Computed values

Calculations on a Ga atom (bonded to 4 O at 1.82 to 1.91 Å) (the higher in coupling of 2 such) in a-GaZnO (Ga:Zn = 1:1) (melt-quench model no. 3, without defects) with r2SCAN with semicore states (remark: such values missed their lab check; a learned potential made the glass) yield a nuclear quadrupole coupling constant C_Q of ⁷¹Ga of 18.2 MHz.
Calculations on a Ga atom (bonded to 5 O; 2.76 Å from the defect) (the lower in coupling of 2 such) at interstitial H (charge -1; as a hydroxyl; nearest metals Ga at 2.6 Å, Ga at 2.6 Å, Ga at 2.8 Å, Ga at 2.8 Å and In at 3.0 Å) in a-InGaO (In:Ga = 1:5) with HSE06 on r2SCAN geometries (remark: such values missed their lab check; a learned potential made the glass; the structure isn't a minimum in HSE06; metals trap two of the electrons, and in HSE06 such forms are almost never as stable as charge +1; includes a lasting rearrangement of the glass) yield a nuclear quadrupole coupling constant C_Q of ⁷¹Ga of -18.7 MHz.
Calculations on a Ga atom (bonded to 4 O at 1.87 to 1.89 Å) in amorphous 2:3:1 indium-gallium-zinc oxide (melt-quench model no. 3, without defects) with r2SCAN with semicore states (remark: such values missed their lab check; a learned potential made the glass) yield a nuclear quadrupole coupling constant C_Q of ⁷¹Ga of 15.2 MHz.
Calculations on a Ga atom (bonded to 5 O; 3.30 Å from the defect) at interstitial H (charge -1; as a hydroxyl; nearest metals Ga at 2.4 Å, In at 2.7 Å, Ga at 3.0 Å, Ga at 3.3 Å and Ga at 3.4 Å) in amorphous 1:4:1 indium-gallium-zinc oxide with HSE06 on r2SCAN geometries (remark: such values missed their lab check; a learned potential made the glass; metals trap two of the electrons, and in HSE06 such forms are almost never as stable as charge +1; includes a lasting rearrangement of the glass) yield a nuclear quadrupole coupling constant C_Q of ⁷¹Ga of -15.4 MHz.
With LAK on r2SCAN geometries, we obtain for a Ga atom (bonded to 4 O at 1.82 to 1.88 Å) in a-GaZnO (Ga:Zn = 5:1) (melt-quench model no. 8, without defects) (remark: such values missed their lab check; a learned potential made the glass) a nuclear quadrupole coupling constant C_Q of ⁷¹Ga of 12.7 MHz.
With LAK on r2SCAN geometries, we obtain for a Ga atom (with a share of the trapped electrons; neighbours O at 1.87, 1.91 and 1.91 Å; nearest metal Ga at 2.49 Å; 1.65 Å from the defect) at an O vacancy holding one H (charge -1; as H on metal; the missing O was bonded to 3 Ga; nearest metals Ga at 1.4 Å, Ga at 1.7 Å, Ga at 2.1 Å, Ga at 3.1 Å and Ga at 3.5 Å) in glassy Ga2O3 (remark: such values missed their lab check; a learned potential made the glass; metals trap two of the electrons) a nuclear quadrupole coupling constant C_Q of ⁷¹Ga of -11.8 MHz and an EFG tensor asymmetry of 0.31.
Calculations on a Ga atom (bonded to 4 O; 3.95 Å from the defect) at an O vacancy (charge +2; the missing O was bonded to 1 In, 1 Ga and 2 Zn; nearest metals In at 2.2 Å, Zn at 2.3 Å, Ga at 2.5 Å, Zn at 2.6 Å and In at 3.6 Å) in amorphous In-Ga-Zn oxide (In:Ga:Zn = 3:2:1) with LAK on r2SCAN geometries (remark: such values missed their lab check; a learned potential made the glass; includes a lasting rearrangement of the glass) yield a nuclear quadrupole coupling constant C_Q of ⁷¹Ga of 12.6 MHz.
Calculations on a Ga atom (bonded to 4 O; 3.34 Å from the defect) at an O vacancy holding one H (charge +1; as H on metal; the missing O was bonded to 1 Ga and 3 Zn; nearest metals Zn at 1.8 Å, Zn at 1.9 Å, Zn at 2.8 Å, Ga at 3.0 Å and Zn at 3.2 Å) in amorphous Ga-Zn oxide (Ga:Zn = 1:2) with HSE06 on r2SCAN geometries (remark: such values missed their lab check; a learned potential made the glass; includes a lasting rearrangement of the glass) yield a nuclear quadrupole coupling constant C_Q of ⁷¹Ga of 14.2 MHz.